Calculations on Cr3Si-type Nb3Si (P = 6 GPa) with DFT-r2SCAN yield an a-axis lattice constant of 5.044 Å, a theoretical density of 7.939 g cm⁻³, a mean NN distance of 2.596 Å, a d_min(Nb–first shell) of 2.522 Å, a longest Nb–neighbour distance in the first coordination sphere of 3.089 Å and a ΔV/V of -2.971 %. Experimentally, Nb3Si (A15, Pm-3n) at ambient pressure has a = 5.091 Å. Experimentally, Nb3Si (Ti3P type, P42/n) at ambient pressure has a density of 7.53 g/cm³.
Calculations on Sr2CdFeO4 [I4/mmm] ((100)-plane biaxial strain: -2.4%, cell clamped out of plane) with DFT-PBEsol yield a mean NN distance of 2.085 Å, a d_min(Cd–first shell) of 2.201 Å and a longest Cd–neighbour distance in the first coordination sphere of 2.201 Å.
Calculations on Cs2LiGaH4F2 [C2/m] (ε = +2% along [001], all other strain components zero) with GLLB-SC yield an effective mass of electrons of 0.69 m0.
With HSE06@PBE, we obtain for Cd2ZnTe3 [Imm2] ((010)-plane biaxial strain: -3%, cell clamped out of plane) a theoretical E_g of 1.75 eV.